theta-aluminum oxide, N_O center, charge 0, spin 1/2, on the O site with 3 Al at a mean 1.79 Å, about Cs symmetry, nucleus: Al with 5 O at 1.88 to 2.02 Å and 1 N at 1.91 Å, 1.91 Å from the atom with the most spin; DD-PBE0 on HSE06 geometries; e²qQ/h of ²⁷Al -7.28 MHz; Voronoi spin population of the atom -0.002 electrons